## monoclinic HfTiCl₈ [P2, monoclinic]
PET-OMat-S+D3(BJ) (machine-learned potential) results
bulk elastic modulus: 12 GPa

## ScInO3 [R3c]
MACE-MPA-0 (machine-learned potential) results
bulk elastic modulus: 162 GPa

## tetragonal YSc₂InN₄ [I4/mmm, tetragonal]
PET-OMAD-S (machine-learned potential) results
bulk elastic modulus: 183 GPa

## hexagonal Hf₂N₂S [P6₃/mmc, hexagonal]
DFT-PBEsol results
bulk elastic modulus: 184 GPa